| compound | space group | system | theory | electron work function [eV] |
|---|---|---|---|---|
| TaNbS2Se2 | C2/m | free-standing 2D crystal, 2L | LDA | 5.28 |
| TaIrSi | Pnma | (010)-oriented surface, thickness t = 3.8 Å | r2SCAN | 4.78 |
| GeSi2C2Sn | Cm | (010) surface, 5.2 Å film | PBE | 4.83 |
| YNbSi4 | Amm2 | (010)-oriented surface, thickness t = 7.3 Å | RPBE | 4.28 |